{"compound": "In2Ga3AlN6", "space_group": "R3, no. 146", "system": "N-site C (site 4 of 4), 1 out of 12", "method": "r²SCAN", "energy of substitution [eV]": 3.4}
{"compound": "A15-type V3Ge", "system": "Ge-site Rh, 1 out of 8", "method": "optPBE-vdW", "remark": "doubtful: it includes the strain energy of another functional's geometry", "energy of substitution [eV]": -0.1}